DFT results

1. a W vacancy near the interface of amorphous Al2O3 on monolayer WSe2, 3.2 Å into the monolayer WSe2 from interface 2, at a site bonded to 6 Se: HISS (remark: one site in one model; a metastable level in HSE06; the carrier is trapped on other atoms nearby; the same calculation in HSE06 missed its lab check) thermodynamic charge transition level ε(-1/-2) relative to the valence band maximum of monolayer WSe2 0.99 eV
2. Se vacancy–Cl complex near the amorphous HfO2/monolayer WSe2 interface, located in the single layer of WSe2, 1.6 Å off interface #1: TASK (remark: one site in one model; one charge is only metastable; its depth differs with its charge; the same calculation in HSE06 missed its lab check) thermodynamic charge transition level ε(-2/-3) relative to the valence band maximum of monolayer WSe2 1.83 eV
3. interstitial H near the interface of h-BN on monolayer WSe2, 0.5 Å into the monolayer WSe2 from interface 2, bonded to 1 N at charge +1, bonded to 1 B at charge -1: HSE06+D3(BJ) (remark: one site in one model; a metastable level; includes a wider rearrangement of the stack; not converged with the cell's size; this method missed its lab check) thermodynamic charge transition level ε(+1/0) relative to the valence band maximum of monolayer WSe2 1.58 eV, depth of the (+1/0) trap level below the conduction band edge of monolayer WSe2 0.17 eV, transition level above valence band of h-BN (+1/0) 3.08 eV, transition level below conduction band of h-BN (+1/0) 2.44 eV, thermodynamic charge transition level ε(0/-1) relative to the valence band maximum of monolayer WSe2 0.98 eV, depth of the (0/-1) trap level below the conduction band edge of monolayer WSe2 0.77 eV